Calculated properties

hexagonal GaN (gallium nitride) [#194] by GFN1-xTB (tight binding) → ΔE relative to the WZ phase 430.1 meV atom⁻¹
zinc-blende AlN by LDA → ΔE relative to the WZ phase 22.57 meV atom⁻¹